Calculated properties

YPdCdGe2 (I-4m2) by r2SCAN → lowest optical phonon frequency at Γ (imaginary shown as negative) 69.02 cm-1
ε-SnAg$_{3}$, +1.5% [010] uniaxial strain by PBEsol → lowest optical phonon frequency at Γ (imaginary shown as negative) 67.16 cm-1
ZnCu$_{2}$Cd$_{3}$O$_{6}$ (No. 5) by PBEsol → lowest optical phonon frequency at Γ (imaginary shown as negative) 38.48 cm-1
NiAl3 (C2/m) by vdW-DF2 (remark: doubtful: it relaxed to a cell whose proportions differ from the given one's by over 8%) → lowest optical phonon frequency at Γ (imaginary shown as negative) 108.3 cm-1